First-principles data

We ran ωB97M-V/C-PCM//B3LYP-D4 on water-induced Si–H bond rupture in Si(GeH3)(OH)2–H, a cluster model for SiGe, in aqueous solution (associative mechanism, in pure water, 3 extra water molecules treated explicitly) (remark: this method missed its lab check) and found that its Δ‡G at 25 °C (greatest increase from the reactants or any preceding local minimum) is 102.1 kJ mol⁻¹ and its log10 of the Eyring rate constant per bond (s⁻¹) in pure water at 25 °C is -5.1.
We ran DFT (r2SCAN) on an O atom (bonded to 1 In, 1 Ga and 1 Zn; 2.85 Å from the defect) at an O vacancy holding one H (charge +1; as H on metal; the missing O was bonded to 1 Ga and 3 Zn; nearest metals Ga at 1.7 Å, Zn at 2.1 Å, Zn at 2.4 Å, Zn at 2.8 Å and Zn at 3.3 Å) in a-InGaZnO (In:Ga:Zn = 1:3:6) (remark: such values missed their lab check; a learned potential made the glass) and found that its ¹⁷O NMR quadrupolar coupling parameter C_Q is 5.68 MHz and its EFG tensor asymmetry is 0.59.
We ran DFT (r2SCAN) on an O atom (bonded to 1 In and 3 Ga; 3.77 Å from the defect) at interstitial H (charge +1; as a hydroxyl; nearest metals Ga at 2.4 Å, Ga at 2.5 Å, In at 2.6 Å, In at 2.9 Å and In at 3.1 Å) in a-In-Ga-O (cation ratio In:Ga = 1:2) (remark: such values missed their lab check; a learned potential made the glass) and found that its ¹⁷O NMR quadrupolar coupling parameter C_Q is -2.09 MHz and its EFG tensor asymmetry is 0.64.
When the ligand exchange reaction [Ru(H2O)6]³⁺ + HO2⁻ → [Ru(HO2)(H2O)5]²⁺ + H2O in water (ligand, in any protonation state: peroxide) is calculated with PBE0-D3(BJ)/SMD//B3LYP-D4 with 12 explicit outer waters (remark: the same calculation in ωB97M-V/SMD missed its lab check; the method's mean absolute error on like measurements is 2.2 log units), the log stability constant (log₁₀ K) at 25 °C is 14.0.